DFT results

| formula | space group | system | functional | remark | anisotropic ¹⁹³Ir hyperfine constant b (A∥ = a + 2b) [MHz] |
|---|---|---|---|---|---|
| wurtzite GaN | P63mc | Ir on Ga's site, charge -1, spin 3/2, about C3v symmetry, nucleus: Ir with 4 N at 2.11 to 2.14 Å, part of the defect and with the most spin | hybrid DFT (HSE06) | transition-metal guests' couplings missed their lab check; the orbital term is left out, and may be large; the isotropic part lacks core polarization; in a test radical the isotropic part was over 25% off the all-electron value | 1.22 |
| α-Al2O3 | R-3c | Ir on Al's site, charge +2, spin 1, about C1 symmetry, nucleus: Ir with 6 O at 1.87 to 1.98 Å, part of the defect and with the most spin | hybrid DFT (HSE06) | transition-metal guests' couplings missed their lab check; the orbital term is left out, and may be large; the isotropic part lacks core polarization; in a test radical the isotropic part was over 25% off the all-electron value | 11.0 |